DFT results

beta-InSe, selenium 3d core state, reference: 2H-NbSe2, in space group 194; r2SCAN; binding energy with respect to the top of the valence band: 53.80 eV; core-level shift (CLS): 0.70 eV; initial-state component of the XPS chemical shift: 0.19 eV; BE shift due to core-hole screening: 0.52 eV
monoclinic C2 Co1 La1 (Cc, no. 9); r2SCAN (remark: may be too low, without LO-TO splitting); phonon cutoff frequency: 1346 cm^-1